Calculated properties

At the r2SCAN on HSE06 geometries level, a gold substitutional paired with the fluorine interstitial in diamond cubic Si [Fd-3m, #227] (charge 0, spin 1, about Cs symmetry, nucleus: Si with 4 Si at 2.36 Å, 3.71 Å from the atom with the most spin, mean of 4 alike) (remark: the ground state is unsure; the isotropic part lacks core polarization) shows an isotropic ²⁹Si hyperfine parameter A_iso of -9.64 MHz and a ²⁹Si dipolar hyperfine coupling T (A∥ = a_iso + 2T) of -1.43 MHz.